Computed values

compound	space group	case	measured	functional	remark	result
trigonal Sn3Si7C2	P3m1	-	-	GGA-PBEsol	-	electronic density of states near the Fermi level (within about 0.4 eV) 0.220 states/eV per atom
Cs2AuSbI6	P4/mmm	-	-	GGA-PBEsol	-	mean atomic volume 41.2 Å^3/atom
zinc-blende GeC	F-43m	+3.6% uniaxial strain along [111], other dimensions held	-	HSE06+D3(BJ)-ATM	doubtful: it includes the strain energy of another functional's geometry	E_strained − E_unstrained 44.95 meV per atom
monoclinic GeSi2N4	Pm	under 4.5 GPa	-	HSE06@PBE	-	calculated min. direct gap 5.589 eV
tetragonal Fe9CoPd2	P4/mmm	-	-	r²SCAN	-	electronic density of states near the Fermi level (within about 0.4 eV) 0.579 states/eV per atom; spin polarisation in the vicinity of the Fermi level -57.17 %; highest spin magnetic moment among all atomic sites 3.019 μB
rhombohedral TaNb2Mo3Co7	R3m	-	-	SevenNet-l3i5 (machine-learned potential)	without LO-TO splitting	ω_max(Γ) 354 1/cm
NaCuSe	P4/nmm	-	-	r²SCAN0	-	calculated min. direct gap 2.199 eV
tetragonal BaCaTi2O6	P4/mmm	at the lattice parameters of BaSrTi2O6	-	GGA-PBEsol	-	mean nearest-neighbour distance 2.108 Å; average of the 12 shortest interatomic distances from the Ca site 2.730 Å
tetragonal Co4Hf4Ge7	I4/mmm	-	-	GGA-PBE	-	lattice parameter along the a axis 13.20 Å; unit-cell parameter c 5.211 Å
tetragonal Hf3ZrO8	P-4m2	-	-	r²SCAN	doubtful	hole effective mass (harmonic mean over directions) 1.252 m_0
Ti2SiGe	P2/m	-3.6% uniaxial strain along [100]	-	GGA-PBEsol	doubtful	Fermi-surface average of v_F 3.739 10⁵ m/s
orthorhombic HfTa2Si6	C222	under biaxial strain of +0.8% in the (010) plane	-	GGA-PBE	-	lattice parameter along the a axis 4.907 Å; b lattice parameter 8.351 Å; unit-cell parameter c 6.731 Å; crystallographic density D_x 8.535 g/cm³; mean nearest-neighbour distance 2.615 Å; shortest Si–neighbor distance in the first coordination shell 2.590 Å
2H-SiC	P63mc	started as wurtzite	SiC (3C, F-43m): formation enthalpy = -66.9 kJ/mol (300 K)	DFT-LDA	doubtful: it includes the strain energy of another functional's geometry	E_f -0.27 eV per atom
trigonal InAlPSb	P3m1	-	-	PET-MAD-S 1.6 (machine-learned potential)	without LO-TO splitting	ω_max(Γ) 401 1/cm
rhombohedral lithium metaarsenate	R-3c	under biaxial strain of +1.5% in the (0001) plane	-	HSE06@PBE	-	calculated min. direct gap 4.217 eV
orthorhombic Ti3W3Zn4	Amm2	-	-	GGA-PBE	-	lattice parameter along the a axis 3.265 Å; b lattice parameter 9.623 Å; unit-cell parameter c 9.833 Å; crystallographic density D_x 10.28 g/cm³; mean nearest-neighbour distance 2.495 Å